Simulation summary

Within r²SCAN, CmZnAl3 (space group I4mm) is found to have a resistivity times mean free path along worst axis of 22.5 ×10⁻¹⁶ Ω m².
Within r²SCAN, MgPtGe2 (space group Cmcm) is found to have a width of hyperbolic range of 0.00 eV and a mean interband ε2 from 800 to 2500 nm of 38.